Ag4PbHgZn4As6O24 (C2) / r²SCAN / shear elastic modulus: 31 GPa / Young's modulus of elasticity: 86 GPa